First-principles data

At the r2SCAN level, Nb3O10Ta in Pm shows an avg. distance from Nb to its 5 NNs of 1.927 Å.

According to PBE, Ge2Li2NbO10Ta in P21/m has an avg. distance from Nb to its 5 NNs of 1.962 Å and an avg. distance from Ta to its 5 NNs of 1.967 Å.

At the r2SCAN level, C5Nb3W3 in Cm shows an avg. distance from Nb to its 5 NNs of 2.208 Å.

At the r2SCAN level, TaNbV2O10 in Pm shows an avg. distance from Nb to its 5 NNs of 1.931 Å.